DFT results

[PET-OMAD-S (machine-learned potential)] Sr4Nb3O10 (I4/mmm), neutral V_Nb center (site 1 of 2), relative to the pure elements, supercell of 34 atoms: defect formation enthalpy ΔH_f = 2.91 eV
[hybrid DFT (HSE06)] Ba4Sc2TaSnO12 (I4/mmm): D(E) averaged from about 0.4 eV below to about 0.4 eV above E_F = 0.413 states/eV per atom, mixing energy relative to Ba2ScSnO6 and Ba2ScTaO6 in the P4/mmm structure = -19.90 meV per atom
[DFT (r2SCAN)] Nb2AlC MAX phase, Au_Al center, 1/8 substitution (remark: doubtful): energy of substitution = 0.81 eV
[DFT (LDA)] HfGa2-type TiAl2, Zr_Ti center, 1/8 substitution: D(E) averaged from about 0.4 eV below to about 0.4 eV above E_F = 0.451 states/eV per atom
[MS-B86bl] Si7GeSn6 (Imm2), Mg substituting for Sn (site 6 of 6), 1 in 12 (remark: doubtful: it includes the strain energy of another functional's geometry): energy of substitution = 1.36 eV
[hybrid DFT (HSE06)] (101) Sc4Zn surface (I4/mmm), 6.4-Å-thick slab: work function φ = 2.83 eV
[LAK] Ti3Pd3SiGe2 (P-62m) (remark: doubtful: it includes the strain energy of another functional's geometry): formation energy per atom = -0.63 eV atom⁻¹
[rev-vdW-DF2] Sc2SbBi (R-3m), neutral Bi_Sb center, relative to the pure elements, supercell of 28 atoms (remark: doubtful: it includes the strain energy of another functional's geometry): defect formation enthalpy ΔH_f = 0.52 eV
[MACE-MPA-0 (machine-learned potential)] Cu2NiO3 (Pmmn), (010) surface, 18.7 Å film (remark: not the ground state): specific surface energy = 1.12 J/m2
[r2SCAN+rVV10] (100) WMo2Co2 surface (I4mm), 10.8-Å-thick slab: D(E) averaged from about 0.2 eV below to about 0.2 eV above E_F = 0.746 states/eV per atom, spin polarization P close to the Fermi level = -21.92 %, largest atomic spin magnetic moment = 1.805 Bohr magnetons
[MGGAC] BaGeAs2O8 (C2/m), neutral V_O center (site 2 of 3), calculated in a cell of 36 atoms: calculated width of the largest electronic gap close to E_F = 4.140 eV, calculated HOMO-LUMO energy gap ΔE_HL = 4.140 eV
[DFT (r2SCAN)] (100) InAlAsSb surface (Pmmn), 12.5-Å-thick slab (remark: doubtful): work function φ = 4.18 eV
[DFT (r2SCAN)] LaCuRhGe2 (I-4m2): formation energy per atom = -0.71 eV atom⁻¹
[DFT (r2SCAN)] (11-20) CaZnAsH surface (R-3m), 10.2-Å-thick slab: VBM depth below vacuum = 4.23 eV
[BEEF-vdW] La2CoCuO6 (R-3) (remark: doubtful: the gap is so narrow that the bands may be crossed or inverted): calculated bandgap energy = 0.06 eV
[optB88-vdW] (010) Cu2HfS3 surface (P21/m), 9.1-Å-thick slab: VBM depth below vacuum = 5.30 eV
[PET-OMAD-S (machine-learned potential)] Sr2Pt3AuSi4 (P-4m2), Ga_Au center, 1/4 substitution: energy of substitution = 0.14 eV
[DFT-PBEsol] (010) Mg2Ta2O7 surface (P-1), 5.1-Å-thick slab: VBM depth below vacuum = 6.85 eV
[DFT-PBEsol] MnSbS2Br (C2/m), Cr_Mn center (next to 4 Br and 2 S), 25% Cr doping (remark: doubtful: the moment doesn't fit the electron count, so bands are partly filled on this k-mesh): total magnetization of the cell = 18.77 Bohr magnetons, largest atomic spin magnetic moment = 4.296 Bohr magnetons
[DFT-PBEsol] Au6Sn2Bi3Sb (Amm2): bulk modulus B = 85 GPa
[PET-OMat-S (machine-learned potential)] CaPtPdGa2 (P4/nmm), neutral Ga_Pd center, relative to the pure elements, supercell of 30 atoms (remark: doubtful: it relaxed to a cell whose proportions differ from the given one's by over 8%): defect formation enthalpy ΔH_f = 0.95 eV
[DFT-PBEsol] Hf2Nb2WC5 (R3m), N_C center (next to 3 Hf and 3 W), 1/20 substitution: D(E) averaged from about 0.4 eV below to about 0.4 eV above E_F = 0.284 states/eV per atom
[DFT (r2SCAN)] Ga3Al5P8 (Amm2), Si substituting for Ga (site 2 of 2), 1 in 6: lattice constant a = 3.905 Å, lattice constant b = 7.721 Å, cell length c = 21.52 Å, ⟨d⟩ from the doped site to its 4 NNs = 2.282 Å, change in cell volume per atom = -0.861 %
[DFT (LDA)] delafossite YCuO2 (R-3m), P_O center, 1/26 substitution (remark: doubtful: it includes the strain energy of another functional's geometry): energy of substitution = 6.34 eV
[SevenNet-0 (machine-learned potential)] VCr (Fd-3m): formation energy per atom = -0.08 eV atom⁻¹
[DFT (LDA)] benitoite-type BaSi4O9, Au_Si center (6-fold site), 1/8 substitution: total magnetization of the cell = 1 Bohr magnetons, largest atomic spin magnetic moment = 0.407 Bohr magnetons
[DFT (r2SCAN)] ZrNi5Al4 (P4/mmm), (110) surface, 8.2 Å film: work function φ = 4.42 eV
[rev-vdW-DF2] TiTe4 (P4/mcc): volume = 28.6 Å³/atom
[N12] (11-20) SrPdNiZn surface (R3m), 8.5-Å-thick slab (remark: doubtful: it includes the strain energy of another functional's geometry): specific surface energy = 1.02 J/m2
[DFT (r2SCAN)] Ga3Al3As5Sb (Pm): lattice constant a = 7.048 Å, lattice constant b = 4.069 Å, cell length c = 9.966 Å
[r2SCAN+D3(BJ)] La2PbI2 (P-3m1), sheet, 1 layer: average nearest-neighbor distance ⟨d_NN⟩ = 3.275 Å, vertical height h between the lowest and highest atoms = 7.550 Å, lattice constant a = 4.652 Å
[HSE12s] NaRhS2 (P-3m1): calculated E_g (direct) = 2.589 eV